Calculated properties

C14 NbMn2 / r2SCAN / magnetization M 0.00 μ_B/atom